HfSiN2O in Cc by r²SCAN+rVV10 => CBM effective mass 0.52 m₀
cubic BaSnO3, under uniaxial strain of +1% in the [001] direction by LDA => CBM effective mass 0.14 m₀; vs measured: BaSnO3 (cubic perovskite, Pm-3m): electron mass 0.36 m_e (film, 7.6e+20 carriers per cm³, heavily n-type doped, nonparabolic band)
MgZn2O3 in Imm2, at 10 GPa by mBJ => CBM effective mass 0.39 m₀
Li2HfF6 in P-31m by GGA-PBEsol (remark: doubtful) => CBM effective mass 3.91 m₀
clinopyroxene CaMgSi2O6, +2% biaxial strain parallel to (001) by GGA-PBEsol => CBM effective mass 0.43 m₀
GeSi3 in P3m1 by revPBE => CBM effective mass 0.29 m₀
SnSi5C6 in P3m1, at 3 GPa by GGA-PBEsol => CBM effective mass 0.41 m₀
ordered W0.25Mo0.75S2 in Imm2 by PBE+D3(BJ) (remark: doubtful) => CBM effective mass 0.58 m₀
WSSe in P3m1, under uniaxial strain of -1.5% in the [11-20] direction by GFN1-xTB (tight binding) (remark: doubtful) => CBM effective mass 0.66 m₀
ordered AlAs0.5Sb0.5 in P-4m2 by LDA => CBM effective mass 0.14 m₀
ScTlS2 in P6_3/mmc by GGA-PBE (remark: doubtful) => CBM effective mass 1.51 m₀
ordered Li3P0.5As0.5 in P-6m2, +1.5% biaxial strain parallel to (10-10) by GGA-PBEsol => CBM effective mass 0.30 m₀